| Crystal | Space group | System | Theory | Remark | Surface formation energy [J/m2] |
|---|---|---|---|---|---|
| BeO | Pbam | (100) surface | r2SCAN+rVV10 | - | 1.42 |
| Cu3Pt(1 1 1) surface | Pm-3m, No. 221 | - | r2SCAN+rVV10 | - | 1.93 |
| S2ScTl(0001) surface | P6_3/mmc, No. 194 | - | r2SCAN+rVV10 | - | 0.33 |
| fcc Ac(1 0 0) surface | - | - | r²SCAN | - | 0.63 |
| CdO6Sb2(1 0 1) surface | P4_2/mnm, No. 136 | - | r2SCAN+rVV10 | - | 1.42 |
| LiTiO2 | I41/amd | (001) surface | PBE | - | 0.75 |
| Au3BaGe3Y2(10-13) surface | P3m1, No. 156 | - | PBE | - | 0.87 |
| YHTe | P-6m2 | (20-21) surface | r2SCAN+rVV10 | may be polar | 1.04 |
| CsAcTe2 | Fm-3m | (111) surface | r2SCAN+rVV10 | perhaps lowered by a distortion | 0.42 |
| CaPt | Pm-3m | (211) surface | PBE | - | 0.87 |
| B2BePt2(0 0 1) surface | I4/mmm, No. 139 | - | PBE | - | 1.38 |
| Au3Mg(30-31) surface | P6_3/mmc, No. 194 | - | r²SCAN | - | 0.98 |
| TeTh(2 1 1) surface | Pm-3m, No. 221 | - | PBE | - | 0.96 |
| SrSc5Ru4 | P4/nmm | (001) surface | r²SCAN | - | 0.35 |
| BaBeSi(10-13) surface | P6_3/mmc, No. 194 | - | r2SCAN+rVV10 | - | 0.97 |
| CsSrAl5Sn | P4/nmm | (001) surface | r2SCAN+rVV10 | - | 0.13 |